{"compound": "aqueous [Ba(NO3)(H2O)8]⁺", "system": "capped square antiprismatic, singlet, ligand bound by 1 O; ligand, in any protonation state: nitrate", "method": "ωB97M-V/SMD//B3LYP-D4 with no outer waters", "Wiberg bond order from Ba to the ligand's O": 0.05, "Wiberg bond order from Ba to water": 0.04}